First-principles data

Q: What does r2SCAN give for trigonal CoAu2AgIn (P3m1, No. 156)?
A: The average DOS within approximately ±0.4 eV of the Fermi level is 0.395 states/eV per atom, the spin polarization near the Fermi level is -28.02 % and the largest atomic spin magnetic moment is 1.980 μ_B.

Task: estimate the HSE06 result for ZrNi8Zn3 (P3m1).
Answer: average DOS within approximately ±0.4 eV of the Fermi level 0.552 states/eV per atom

Q: What does r2SCAN give for V4N2PAs (P-6m2)?
A: The average DOS within approximately ±0.4 eV of the Fermi level is 0.709 states/eV per atom.

Task: estimate the OFR2 result for cubic manganese aluminum (Pm-3m, No. 221).
Answer: average DOS within approximately ±0.4 eV of the Fermi level 0.925 states/eV per atom, spin polarization near the Fermi level -71.25 % and largest atomic spin magnetic moment 1.934 μ_B
When MnAl (τ, P4/mmm) is measured, the ordered moment is 1.94 μB (for Mn).

Task: estimate the r2SCAN+SOC result for monoclinic Hf3ZrZn2In5 (Pm, No. 6).
Answer: average DOS within approximately ±0.4 eV of the Fermi level 0.370 states/eV per atom and mixing enthalpy with respect to P2/m Zr4Zn2In5 and P2/m Hf4Zn2In5 2.622 meV/atom

Task: estimate the OFR2 result for a neutral Sn-on-In antisite in Ni3InSnS2 (R-3m) (28-atom cell).
Answer: average DOS within approximately ±0.4 eV of the Fermi level 0.490 states/eV per atom

Task: estimate the PBEsol result for a neutral vacancy on the Se sublattice (site 2 of 2) in a sheet of Zr3Se4Te2 (27 atoms per supercell).
Answer: average DOS within approximately ±0.4 eV of the Fermi level 0.417 states/eV per atom

Task: estimate the BEEF-vdW result for tetragonal MgLa2Pt3Sn4 (P-4m2, No. 115).
Answer: average DOS within approximately ±0.4 eV of the Fermi level 0.430 states/eV per atom

Task: estimate the OFR2 result for La2Cr2C3 (C2/m).
Answer: average DOS within approximately ±0.4 eV of the Fermi level 0.692 states/eV per atom

Q: What does r2SCAN+SOC give for Ni substituting for Pd in Ca2PtPd (Fm-3m) (1 in 8)?
A: The average DOS within approximately ±0.4 eV of the Fermi level is 0.299 states/eV per atom.

Task: estimate the r2SCAN result for monoclinic Hf3Zr14WP18 (C2, No. 5).
Answer: average DOS within approximately ±0.4 eV of the Fermi level 0.498 states/eV per atom

Task: estimate the HSE12s result for a neutral vacancy on the Al sublattice (site 1 of 2) in orthorhombic Sc4AgAl3 (Pmmm, No. 47) (32 atoms per supercell).
Answer: average DOS within approximately ±0.4 eV of the Fermi level 0.536 states/eV per atom

Q: What does MS-B86bl give for triclinic La6SnP2Se3 (P-1, No. 2)?
A: The average DOS within approximately ±0.4 eV of the Fermi level is 0.367 states/eV per atom.

Task: estimate the PBEsol+U result for a neutral Kr interstitial in EuMg2Sb2 (P-3m1) (30-atom cell).
Answer: average DOS within approximately ±0.4 eV of the Fermi level 0.037 states/eV per atom, spin polarization near the Fermi level 54.99 %, total spin moment m_s of the cell 42 μ_B and largest atomic spin magnetic moment 6.747 μ_B

Task: estimate the PBEsol result for SrY3In2 (Pmc21).
Answer: average DOS within approximately ±0.4 eV of the Fermi level 0.895 states/eV per atom, G_VRH 25.65 GPa, Hill-averaged Young's modulus 64.72 GPa, ν_H 0.262, isotropic aggregate V_P 3.767 km s⁻¹ and aggregate shear-wave velocity V_S 2.140 km s⁻¹

Task: estimate the PBEsol result for a neutral vacancy on the Al sublattice (2-fold site) in tetragonal CoAl5 (I4/mcm, No. 140) (24 atoms per supercell).
Answer: average DOS within approximately ±0.4 eV of the Fermi level 0.440 states/eV per atom

Task: estimate the PBEsol result for a neutral Sr-on-Sn antisite defect (5-fold site) in tetragonal Sr2Au4AgSn3 (P-4m2, No. 115) (30 atoms per supercell).
Answer: average DOS within approximately ±0.4 eV of the Fermi level 0.379 states/eV per atom

Q: What does PBEsol give for tetragonal LaIr2Ge (I41/amd, No. 141)?
A: The average DOS within approximately ±0.4 eV of the Fermi level is 0.427 states/eV per atom, the G_VRH is 59.72 GPa, the Hill-averaged Young's modulus is 159.8 GPa, the elastic stiffness constant C11 is 239.3 GPa, the elastic stiffness constant C12 is 102.6 GPa and the elastic stiffness constant C13 is 133.3 GPa.

Q: What does r2SCAN+SOC give for tetragonal ScAg8 (I4/mmm, No. 139)?
A: The average DOS within approximately ±0.4 eV of the Fermi level is 0.472 states/eV per atom.

Q: What does r2SCAN give for orthorhombic Fe11Co2Pt2Ni (Pmm2, No. 25)?
A: The average DOS within approximately ±0.4 eV of the Fermi level is 0.627 states/eV per atom, the spin polarization near the Fermi level is -56.91 % and the largest atomic spin magnetic moment is 3.147 μ_B.

Q: What does r2SCAN give for a neutral vacancy on the N sublattice (site 2 of 3) in orthorhombic Hf4Zr2C3N3 (Pmm2, No. 25) (24 atoms per supercell)?
A: The average DOS within approximately ±0.4 eV of the Fermi level is 0.252 states/eV per atom.

Q: What does HSE06 give for S substituting for O (4-fold site) in LaMoO4 (C2/c) (1 in 16)?
A: The average DOS within approximately ±0.4 eV of the Fermi level is 0.003 states/eV per atom, the total spin moment m_s of the cell is 4 μ_B and the largest atomic spin magnetic moment is 0.535 μ_B.

Task: estimate the PBEsol result for Cl substituting for S in orthorhombic Ti7As2S2 (Imm2, No. 44) (1 of 6 replaced).
Answer: average DOS within approximately ±0.4 eV of the Fermi level 0.636 states/eV per atom

Q: What does HSE12s give for P substituting for Te in orthorhombic Y4As3Te (Pmmm, No. 47) (1 of 4 replaced)?
A: The average DOS within approximately ±0.4 eV of the Fermi level is 0.179 states/eV per atom.